Calculations on tetragonal ZrPt₂Au (I4/mmm) with DFT-r2SCAN yield an E_form of -0.91 eV per atom.
With DFT-r2SCAN, we obtain for tetragonal SrCa₂ (P4/nmm) a calculated bandgap of 0.00 eV.
With DFT-r2SCAN, we obtain for Pd3Au4Bi (I4/mmm) an electronic DOS at the Fermi energy of 0.36 per eV per atom.
Calculations on monoclinic RbKIn₂I₄ (P2/m) with r2SCAN+rVV10 yield a c-axis electron effective mass of 0.35 mₑ, an electron effective mass along b of 0.35 mₑ and an electron effective mass perpendicular to the bc plane of 1.2 mₑ.
With DFT-r2SCAN, we obtain for cubic TiNi₇ (Fm3̄m) a magnetic moment per atom of 0.40 μB per atom.
With DFT-r2SCAN, we obtain for K3Li2RuF9 (P-3m1) an energy separation between the spin-up and spin-down valence band maxima of 0.74 eV and a CBM offset between the two spin channels of 1.83 eV.
With DFT-r2SCAN, we obtain for BaLuSi4N7 (P63mc) a density of states effective mass for electrons of 0.84 mₑ, an effective density of states at the conduction band edge at 300 K of 1.9e+19 cm^-3, an energy distance from the lowest conduction band to the next of 0.00 eV, an effective mass of a hole (m*h) of 2.0 mₑ, a density of states effective mass of holes of 5.5 mₑ and a valence-band effective DOS at 300 K of 3.2e+20 cm^-3.
With DFT-r2SCAN, we obtain for trigonal V₂W₄Mo₃ (P3̄m1) (remark: metallic, and in good metals electrons carry most of the heat) a B/G of 2.25, a vl of 5.70 km/s, a transverse elastic wave velocity vt of 3.01 km/s, a mean acoustic wave velocity of 3.37 km/s, a T_Debye of 405 K and a minimum lattice thermal conductivity κ_min of 1.1 W/mK.
Calculations on orthorhombic CaAmO(BO₃) (Pnma) with DFT-r2SCAN yield a magnetic moment per atom of 0.86 μB per atom.
Calculations on tetragonal ScFePd₆ (P4/mmm) with DFT-r2SCAN yield a CIE 1976 lightness of 80, a redness (a*) of -2, a CIELAB b* of -7 and a chroma C* of 7.
Calculations on trigonal LiPbInCl₆ (P3̄1c) with r2SCAN+rVV10 yield a V/N of 25.3 Å³/atom.
With DFT-r2SCAN, we obtain for orthorhombic NH₄ZrSnF₇ (Pmna) a N 2p electron count per atom (filled states) of 4.2, a DOS-weighted average of E − E_VBM over occupied N 2p states of -7.73 eV, a H 1s electron count per atom (filled states) of 0.4, a DOS-weighted average of E − E_VBM over occupied H 1s states of -7.81 eV, a Zr 4d electron count per atom (filled states) of 1.5 and a DOS-weighted average of E − E_VBM over occupied Zr 4d states of -5.26 eV.
With DFT-r2SCAN, we obtain for UNiSb2 (P4/nmm) a centre of gravity of the occupied Sb 5s states with respect to the Fermi energy of -9.74 eV, a Sb 5p electron count per atom (filled states) of 3.3 and a centre of gravity of the occupied Sb 5p states with respect to the Fermi energy of -3.33 eV.
With r2SCAN+rVV10, we obtain for orthorhombic CsLiCu₂Cl₄ (I222) a main component Vzz of the EFG tensor at Cs of 6.06 ×10²¹ V/m², a cesium electric field gradient (EFG) asymmetry parameter of 0.36, a Cs quadrupolar coupling constant CQ (absolute value) of 0.503 MHz, a highest pure quadrupole resonance frequency of cesium of 0.106 MHz, a main component Vzz of the EFG tensor at Li of 0.027 ×10²¹ V/m² and a lithium electric field gradient (EFG) asymmetry parameter of 0.37.
Calculations on RhCu8Zn6 (R-3) with DFT-r2SCAN yield a V/N of 12.9 Å³/atom.
Calculations on Ti4IrAl (C2/m) with DFT-r2SCAN yield an interband part of Im ε(ω) at a photon energy of 0.5 eV of 34, an interband part of Im ε(ω) at a photon energy of 0.75 eV of 37, an interband part of Im ε(ω) at a photon energy of 1 eV of 39, an interband part of Im ε(ω) at a photon energy of 1.25 eV of 40, an interband part of Im ε(ω) at a photon energy of 1.5 eV of 37 and an interband part of Im ε(ω) at a photon energy of 2 eV of 29.
With DFT-r2SCAN, we obtain for hexagonal Y₄Mg₃ (P6/mmm) an E_form of 0.00 eV per atom.
Calculations on triclinic C₁₁H₂₄BrNO₂ (P1̄) with r2SCAN+rVV10 yield a main component Vzz of the EFG tensor at N of 0.68 ×10²¹ V/m², a nitrogen electric field gradient (EFG) asymmetry parameter of 0.46, a N quadrupolar coupling constant CQ (absolute value) of 0.336 MHz, a highest pure quadrupole resonance frequency of nitrogen of 0.290 MHz, a main component Vzz of the EFG tensor at Br of 6.40 ×10²¹ V/m² and a bromine electric field gradient (EFG) asymmetry parameter of 0.19.
Calculations on Cs2NaTi3F12 (R-3m) with r2SCAN+U yield an average net Bader charge per Cs atom of 0.95 e, an average net Bader charge per Na atom of 0.91 e, an average net Bader charge per Ti atom of 2.20 e and an average net Bader charge per F atom of -0.79 e.
Calculations on triclinic C₅H₅O₄Cl (P1̄) with r2SCAN+rVV10 yield a main component Vzz of the EFG tensor at Cl of 34.3 ×10²¹ V/m², a chlorine electric field gradient (EFG) asymmetry parameter of 0.23, a Cl quadrupolar coupling constant CQ (absolute value) of 67.7 MHz and a highest pure quadrupole resonance frequency of chlorine of 34.2 MHz.
With DFT-r2SCAN, we obtain for trigonal CsIrZnH₆ (P312) a density of states effective mass for electrons of 3.4 mₑ, an effective density of states at the conduction band edge at 300 K of 1.6e+20 cm^-3, an energy distance from the lowest conduction band to the next of 1.60 eV, an effective mass of a hole (m*h) of 1.5 mₑ, a density of states effective mass of holes of 2.1 mₑ and a valence-band effective DOS at 300 K of 7.7e+19 cm^-3.
Calculations on orthorhombic BaLaON (Pca2₁) with DFT-r2SCAN yield a valence-band separation Ev1 − Ev2 of 0.12 eV.
Calculations on monoclinic Zr₃Cu₂Ga₄ (C2/m) with DFT-r2SCAN yield a C44 of 86.6 GPa, a C55 of 46.9 GPa, a C66 of 98.4 GPa, a C15 of -16.1 GPa, a C25 of 15.6 GPa and a C35 of -30.9 GPa.
With r2SCAN+SOC, we obtain for cubic YScCoRu (F4̄3m) an orbital magnetic moment of scandium with spins along [1 1̄ 1] of -0.003 μB, an orbital magnetic moment of cobalt with spins along [1 1̄ 1] of 0.048 μB, an orbital magnetic moment of ruthenium with spins along [1 1̄ 1] of -0.003 μB, an orbital magnetic moment of scandium with spins along [110] of -0.002 μB, an orbital magnetic moment of cobalt with spins along [110] of 0.049 μB and an orbital magnetic moment of ruthenium with spins along [110] of 0.002 μB.
With r2SCAN+U, we obtain for orthorhombic Na₂CaMoF₈ (Pmmm) a mh* along a of 4.0 mₑ, a hole eff. mass (c direction) of 9.9 mₑ and a hole effective mass along the b axis of 12 mₑ.
Calculations on cubic ZrNi₄Ir (F4̄3m) with DFT-r2SCAN yield an average net Bader charge per Zr atom of 1.78 e, an average net Bader charge per Ni atom of -0.21 e and an average net Bader charge per Ir atom of -0.94 e.
Calculations on Ca2AuGe (P21/m) with DFT-r2SCAN yield a real part of the relative permittivity at 633 nm of -2.5 and an imaginary dielectric function ε2(633 nm) of 17.
With r2SCAN+SOC, we obtain for orthorhombic aurous sulfide (Cmcm) a spin splitting of the valence band of 0.00 meV, an α (VB spin splitting) of 0.00 eV Å, a SOC-induced conduction-band spin splitting of 0.00 meV and a spin-splitting coefficient αCB of 0.00 eV Å.
With DFT-r2SCAN, we obtain for BaCu4As2 (Cmmm) a CIE 1976 lightness of 69, a redness (a*) of -4, a CIELAB b* of 2 and a chroma C* of 4.
Calculations on YCoB4 (Pbam) with DFT-r2SCAN yield an average net Bader charge per Y atom of 1.79 e, an average net Bader charge per Co atom of 0.31 e and an average net Bader charge per B atom of -0.52 e.
With DFT-r2SCAN, we obtain for tetragonal TaPt₉Sn₂ (P4/mmm) a mean Ta Bader volume of 11.5 Å^3, a mean Pt Bader volume of 17.1 Å^3 and a mean Sn Bader volume of 14.0 Å^3.
With DFT-r2SCAN, we obtain for monoclinic Zr₂Nb₄C₃P₃ (C2/c) a Fermi-level DOS projected onto Zr 4d orbitals (per eV per Zr atom) of 0.29, a Fermi-level DOS projected onto Nb 4d orbitals (per eV per Nb atom) of 0.48, a Fermi-level DOS projected onto C 2p orbitals (per eV per C atom) of 0.060 and a Fermi-level DOS projected onto P 3p orbitals (per eV per P atom) of 0.083.